Simulation summary

Calculations on heavily Pb-doped ZnO (P6₃mc) at a doping level of 5.9×10²⁰ cm⁻³ (1.39% of Zn replaced) (periodic array of neutral dopants, at the undoped r2SCAN lattice, no spin-orbit coupling) with TASK on r2SCAN geometries (remark: not checked against measurements; other states lie between the host-like edges) yield a theoretical gap between occupied and unoccupied bands of the doped supercell at the sampled k-points of 1.664 eV.
With HSE06 on r2SCAN geometries, we obtain for cubic In$_{2}$O$_{3}$ (space group Ia-3) in which Pb replaces 3.12% of the In atoms (9.5×10²⁰ cm⁻³) (periodic array of neutral dopants, site beside 6 O, at the undoped r2SCAN lattice, site symmetry 2, no spin-orbit coupling) (remark: not checked against measurements; another form is close in energy, and other methods may prefer it; a negative gap means that bands overlap; its carriers are neither clearly free nor bound) a theoretical gap between occupied and unoccupied bands of the doped supercell at the sampled k-points of -0.388 eV.
With r2SCAN, we obtain for diamond (Fd-3m) with Te on 0.781% of the C sites (1.4×10²¹ cm⁻³) (periodic array of neutral dopants, at the undoped r2SCAN lattice, site symmetry 3m, no spin-orbit coupling) (remark: not checked against measurements; another form is close in energy, and other methods may prefer it) a theoretical gap between occupied and unoccupied bands of the doped supercell at the sampled k-points of 0.361 eV.
Calculations on selenium-doped SiGe (F-43m) with a dopant concentration of 3.7×10²⁰ atoms/cm³ (1.56% of the germanium replaced) (ordered alloy, periodic array of neutral dopants, at the undoped r2SCAN lattice, no spin-orbit coupling) with HSE06 on r2SCAN geometries (remark: not checked against measurements; its carriers are neither clearly free nor bound) yield a theoretical gap between occupied and unoccupied bands of the doped supercell at the sampled k-points of 0.165 eV.